{"compound": "bare α-Al2O3(0001)", "system": "surface Al atom (bonded to 3 O, and to N of the adsorbate; 0.3 Å above the adsorbate-free surface's top heavy atom; one of 2 alike) beside reacted ZrCp(NMe2)3 (split into C6H18N3Zr (on Al and O) and C5H5 (on Al)), coverage 0.73 per nm²", "method": "r²SCAN ΔSCF on r²SCAN+rVV10 geometries", "remark": "its lab check passed, but had no case like this; other products may be lower", "Al 2p3/2 core-level shift with respect to the substrate line [eV]": -0.52, "initial-state contribution to the substrate-referenced aluminum 2p3/2 binding-energy shift [eV]": -0.66, "Al 2p3/2 XPS shift due to final-state effects, measured from the substrate's own peak [eV]": 0.14}
{"compound": "amorphous InGaZnO4 bearing 6.9 OH groups per square nanometer", "system": "Al atom (bonded to O and 2 C, and to O of the surface) of intact adsorbed AlMe2(OiPr), at a coverage of 0.86/nm²", "method": "r²SCAN ΔSCF on r²SCAN+rVV10 geometries", "remark": "not checked against measurements; one small patch, and a learned potential made the glass; the surface is metastable, as it has a lower form; a bond of the surface opens", "Al 2p3/2 BE shift from Al coordinated to O and 2 C in dimethylaluminum isopropoxide (DMAI) vapor [eV]": -1.76, "initial-state part of the Al 2p3/2 shift (relative to Al bonded to O and 2 C in gaseous AlMe2(OiPr)) [eV]": -0.62, "final-state (screening) part of the Al 2p3/2 shift (relative to Al bonded to O and 2 C in gaseous AlMe2(OiPr)) [eV]": -1.14}
{"compound": "bare (110) face of RuAl", "system": "surface Al atom (bonded to 6 Ru and 4 Al, and to Cl and Si of the adsorbate; level with the adsorbate-free surface's top heavy atom) beside reacted SiCl2 (split into ClSi (on Al and Ru) and Cl (on Al and Ru)), at a coverage of 1.00/nm²", "method": "RPBE ΔSCF on r²SCAN+rVV10 geometries", "remark": "its lab check passed, but had no case like this; other products may be lower", "Al 2p3/2 core-level shift with respect to the substrate line [eV]": 0.95}
{"compound": "bare (110) face of NiAl", "system": "surface Al atom (bonded to 6 Ni and 4 Al, and to F of the adsorbate; 0.1 Å above the adsorbate-free surface's top heavy atom; one of 2 alike) beside reacted F2 (split into 2 × F (on Al)), at a coverage of 1.08/nm²", "method": "RPBE ΔSCF on r²SCAN+rVV10 geometries", "remark": "its lab check passed, but had no case like this; other products may be lower", "Al 2p3/2 core-level shift with respect to the substrate line [eV]": 0.49}
{"compound": "(0001) surface of AlN with three fluorine atoms for every four outermost aluminum atoms", "system": "surface Al atom (bonded to 3 N and F; 1.8 Å below the adsorbate-free surface's top heavy atom) beside reacted AlMe2Cl (split into C2H6Al (on Al and F) and Cl (on Al)), at a coverage of 1.00/nm²", "method": "r²SCAN ΔSCF on r²SCAN+rVV10 geometries", "remark": "its lab check passed, but had no case like this; the slab has an unscreened polarization field; the slab's own field lowers the top's lines by roughly 0.55 eV against the substrate's; other products may be lower", "Al 2p3/2 core-level shift with respect to the substrate line [eV]": 0.90, "initial-state contribution to the substrate-referenced aluminum 2p3/2 binding-energy shift [eV]": 0.62}
{"compound": "amorphous SiO2 bearing 4.1 OH groups per square nanometer", "system": "Al atom (in C4H10Al; bonded to 2 C, and to O of the surface) of reacted AlEt3 (split into C4H10Al (on O) and C2H5 (on Si)), at a coverage of 0.69/nm²", "method": "r²SCAN ΔSCF on r²SCAN+rVV10 geometries", "remark": "not checked against measurements; one small patch, and a learned potential made the glass; the surface is metastable, as it has a lower form; other products may be lower", "Al 2p3/2 core-electron binding energy shift (ΔCEBE) from Al attached to 3 C in gaseous Al(C2H5)3 [eV]": 0.38, "initial-state part of the Al 2p3/2 shift (relative to Al bonded to 3 C in gaseous AlEt3) [eV]": 1.01, "final-state (screening) part of the Al 2p3/2 shift (relative to Al bonded to 3 C in gaseous AlEt3) [eV]": -0.63}
{"compound": "Ru(0001), with a quarter layer of O in hcp hollows (2×2)", "system": "Al atom (in CH3Al; bonded to C, and to O and 2 Ru of the surface) of reacted AlHMe2 (split into CH4Al (on O and Ru) and CH3 (on Ru)), coverage 0.99 per nm²", "method": "RPBE ΔSCF on r²SCAN+rVV10 geometries", "remark": "not checked against measurements; other products may be lower", "core-level Al 2p3/2 binding-energy shift (relative to Al bonded to H and 2 C in gaseous AlHMe2, after adding the adsorbate-free surface's work function) [eV]": -1.64}